DFT (r2SCAN) predicts that ZnAg₂Ca [Cmcm] has a ρλ along the worst axis of 17.3 ×10⁻¹⁶ Ω m².
r²SCAN+rVV10 shifted to the HSE06 gap gives CuK₂SbCl₆ [P1] a n(0) of 1.93, an electronic contribution to the dielectric constant of 3.73, an index of refraction at 589 nm of 2.04, a birefringence in the long-wavelength limit of 0.142, a Δn at 589 nm of 0.224 and a Vd of 9.6.
DFT (r2SCAN) gives AuAgMg₄ [C2/m] a cell volume per atom of 19 Å³ per atom.
DFT (r2SCAN) gives Al₉Mn₂Ba [P6/mmm] a Vzz(Ba) of -0.99 ×10²¹ V/m², an asymmetry parameter η of the Ba EFG tensor of 0.00, a Ba NQCC (absolute value) of 5.63 MHz, a highest zero-field quadrupole resonance frequency of the Ba nuclei of 2.81 MHz, a Vzz(Mn) of 3.05 ×10²¹ V/m² and an asymmetry parameter η of the Mn EFG tensor of 0.00.
r²SCAN shifted to the HSE06 gap predicts that RbAgSe₂O₈ [C2/m] has a n(0) of 2.02, an electronic contribution to the dielectric constant of 4.09, an index of refraction at 589 nm of 2.35, a birefringence in the long-wavelength limit of 0.451, a Δn at 589 nm of 0.902 and a direct optical absorption onset E_onset at 1 μm⁻¹ of 2.18 eV.
r²SCAN+rVV10 predicts that barium trisulfide [Aea2] has a K/G of 4.31, a longitudinal sound velocity vL of 3.45 km/s, a shear-wave speed cs of 1.45 km/s, an average sound velocity of 1.64 km/s, a ΘD of 162 K and a κL,min of 0.39 W/(m·K).
r²SCAN+rVV10 shifted to the HSE06 gap predicts that C7H6O4 [P-1] has a n (λ = 589 nm, E at 26° to c) of 1.51, a refractive index for 589 nm light polarised at an angle of 11° to the a-axis of 2.02 and a 589 nm refractive index along an indicatrix axis inclined at 28° to b of 2.04.
DFT (r2SCAN) gives CaZrP2 [R-3m] a 3d-projected local density of states at the Fermi level per eV per calcium atom of 0.069, a 4d-projected local density of states at the Fermi level per eV per zirconium atom of 0.15 and a 3p-projected local density of states at the Fermi level per eV per phosphorus atom of 0.099.
r²SCAN+U predicts that Fe₄Sr₄O₁₁ [Pnnm] has an energy offset ΔE to the next same-spin valence band of 0.00 eV.
r²SCAN+U predicts that MnMg₂AsO₆ [P1] has an As–O nearest-neighbor distance of 1.77 angstrom, a Mn–O nearest-neighbor distance of 1.89 angstrom and a Mg–O nearest-neighbor distance of 1.99 angstrom.
r²SCAN+rVV10 predicts that CdTbRbTe₃ [Cmcm] has a m*_DOS (electrons) of 0.78 m_0, a conduction-band effective DOS at room temperature of 1.7e+19 per cm³, an energy of the next conduction band above the lowest one of 0.15 eV, an effective mass of holes of 0.48 m_0, a hole density-of-states effective mass of 0.71 m_0 and an effective density of states for holes at room temperature of 1.5e+19 per cm³.
DFT (r2SCAN) predicts that Pt₄Y₃Ge₁₃ [Cc] has a smallest germanium–germanium separation d_min of 2.47 angstrom, a Pt–Ge nearest-neighbor distance of 2.52 angstrom and an Y–Ge nearest-neighbor distance of 2.99 angstrom.
DFT (r2SCAN) predicts that Na3RhF7 [Cm] has a net magnetization of 0.1 μB/atom.
DFT (r2SCAN) gives Ta6RhPt [Pm-3] (remark: metallic, and in good metals electrons carry most of the heat) a K/G of 2.10, a longitudinal sound velocity vL of 4.83 km/s, a shear-wave speed cs of 2.61 km/s, an average sound velocity of 2.91 km/s, a ΘD of 336 K and a κL,min of 0.84 W/(m·K).
DFT (r2SCAN) predicts that Co₂CeGe₂ [I4/mmm] has a Co–Ge nearest-neighbor distance of 2.34 angstrom and a Ce–Co nearest-neighbor distance of 3.18 angstrom.
DFT (r2SCAN) predicts that InRbCs₂F₆ [Fm3̄m] has an In–F nearest-neighbor distance of 2.08 angstrom, a Rb–F nearest-neighbor distance of 2.65 angstrom and a Cs–F nearest-neighbor distance of 3.36 angstrom.
DFT (r2SCAN) predicts that ordered NiTe₀.₅Se₀.₅ [Amm2] has a Vzz(Te) of -10.1 ×10²¹ V/m², an asymmetry parameter η of the Te EFG tensor of 0.64, a Vzz(Se) of -8.16 ×10²¹ V/m² and an asymmetry parameter η of the Se EFG tensor of 0.30.
r²SCAN+U gives UCs₂I₄Br₂ [P1̄] a U–Br nearest-neighbor distance of 2.75 angstrom, a U–I nearest-neighbor distance of 3.02 angstrom and a Cs–Br nearest-neighbor distance of 3.83 angstrom.
DFT (r2SCAN) gives CoSi₄ [I4/mmm] an incompressibility of 155 GPa.
DFT (r2SCAN) gives AlCa₅ [Cmmm] a bandwidth of hyperbolic dispersion of 0.00 eV and an average interband ε₂ between 800 and 2500 nm of 34.
r²SCAN+U shifted to the HSE06 gap predicts that MnCrTi(PO4)3 [R3c] has a no(589 nm) of 1.81 and a refractive index nc at 589 nm of 1.85.
r²SCAN+U+rVV10 gives C2H18MnN2O12S2 [P-1] a H–O nearest-neighbor distance of 0.98 angstrom, a N–H nearest-neighbor distance of 1.03 angstrom, a H–C nearest-neighbor distance of 1.09 angstrom, a S–O nearest-neighbor distance of 1.48 angstrom and a Mn–O nearest-neighbor distance of 2.17 angstrom.
DFT (r2SCAN) predicts that Sr2PdAu4Sn3 [P-4m2] has an Au–Sn nearest-neighbor distance of 2.66 angstrom, a Pd–Au nearest-neighbor distance of 2.76 angstrom and a Sr–Au nearest-neighbor distance of 3.47 angstrom.
DFT (r2SCAN) predicts that Nb2CrSi6 [C222] has a smallest silicon–silicon separation d_min of 2.50 angstrom, a Cr–Si nearest-neighbor distance of 2.52 angstrom and a Nb–Si nearest-neighbor distance of 2.57 angstrom.
DFT (r2SCAN) gives Ni2AlSi [P4/mmm] an average interband ε₂ between 800 and 2500 nm of 14.
DFT (r2SCAN) predicts that NiMgGe₂ [P4/nmm] has a Vzz(Mg) of 0.16 ×10²¹ V/m², an asymmetry parameter η of the Mg EFG tensor of 0.00, a Mg NQCC (absolute value) of 0.754 MHz, a highest zero-field quadrupole resonance frequency of the Mg nuclei of 0.226 MHz, a Vzz(Ni) of -3.85 ×10²¹ V/m² and an asymmetry parameter η of the Ni EFG tensor of 0.00.
DFT (r2SCAN) gives L10 FePt [P4/mmm] a 400–700 nm absorption cross section per volume of a sphere in water in the small-particle limit of 12 μm²/μm³ and a 700–1350 nm absorption cross section per volume of a sphere in water in the small-particle limit of 6.0 μm²/μm³.
hybrid DFT (HSE06) gives VFeEu₂O₆ [P2₁/c] a calculated bandgap Eg for a single spin orientation of 4.18 eV.
r²SCAN + SOC predicts that CrN2 [P63/mmc] has a spin-splitting energy ΔE (VB) of 0.00 meV, a valence-band spin-splitting strength αv of 0.00 eV Å, a CB spin splitting of 0.00 meV and a spin-splitting coefficient αCB of 0.00 eV Å.
r²SCAN+rVV10 shifted to the HSE06 gap predicts that Rb₃Br₂Cl [P3̄m1] has a direct optical absorption onset E_onset at 1 μm⁻¹ of 5.66 eV, a calculated E_onset − Eg of 0.03 eV, a direct optical absorption onset E_onset at 10 μm⁻¹ of 6.56 eV, an α_dir(589 nm) of 0.00 per μm and a theoretical maximum power conversion efficiency of a 0.5 μm thick solar cell from direct absorption of 0.0 %.
r²SCAN+rVV10 gives Tl₃Li₂KI₆ [C2/m] an avg. Bader vol. (K) of 21.4 Å3, an avg. Bader vol. (Li) of 4.6 Å3, an avg. Bader vol. (Tl) of 33.9 Å3 and an avg. Bader vol. (I) of 51.7 Å3.
hybrid DFT (HSE06) predicts that UBi₃K₃Se₈ [R3̄m] has a calculated electronic band gap of 2.1 eV.